Simulation summary

We ran rev-vdW-DF2 on monoclinic V2Ti2CN (Pm) (remark: doubtful: it includes the strain energy of another functional's geometry) and found that its formation enthalpy is -0.96 eV per atom.
We ran PBE+D2 on tetragonal NbNi4 (I4/m) (remark: doubtful: it includes the strain energy of another functional's geometry) and found that its formation enthalpy is -0.19 eV per atom.
When tetragonal ordered PbS0.5Se0.5 (P4/nmm) (initial space group: Pmn21) is calculated with GGA-PBEsol (remark: doubtful: it includes the strain energy of another functional's geometry), the formation enthalpy is -0.57 eV per atom.
When Zr2N2O (Pm) is calculated with r²SCAN (remark: doubtful: it includes the strain energy of another functional's geometry), the formation enthalpy is -2.33 eV per atom.
We ran GGA-PBE on rhombohedral Cd4SSeTe2 (R3m) and found that its formation enthalpy is -0.51 eV per atom.
When La3Sc3Zn2C2 (P-4m2) is calculated with PET-MAD-S 1.6 (machine-learned potential), the formation enthalpy is -0.27 eV per atom.
When monoclinic HfZrGe2O8 (Cm) is calculated with GGA-PBE, the formation enthalpy is -2.46 eV per atom.
When hexagonal YAlO3 is calculated with GGA-PBE, the formation enthalpy is -3.23 eV per atom. In the lab, YAlO3 (perovskite, Pnma) shows a formation enthalpy of -1813.4 kJ/mol (298 K).